Simulation summary

compound & space group & case & method & remark & result \\
\hline
Al$_3$Cu$_2$ & R-3m & - & r2SCAN+D3(BJ) & - & density of states within about 0.2 eV of the Fermi level 0.300 states/eV per atom \\
ordered W$_{0.5}$Mo$_{0.5}$Se$_2$ & P-6m2 & $\mathrm{Se_{i}}^{0}$, 24-atom cell, from the pure elements & DFT-LDA & doubtful: it includes the strain energy of another functional's geometry & defect formation energy 2.9 eV \\
Zn$_4$AgNi$_3$(010) slab & Cmmm & 6.0 Å film & DFT (PBEsol) & - & mean distance to the nearest neighbour 2.447 Å; distance between the film's outermost nuclei 5.196 Å; shortest distance between two atoms 2.412 Å \\
CrF$_3$(10-10) slab & R-3c & 7.1 Å film & AM05 & - & largest spin moment on one atom 2.877 μB \\